Task: estimate the MACE-MPA-0 (machine-learned potential) result for FeCo5Al2 (space group I4/mmm).
Answer: bulk modulus B_0 189 GPa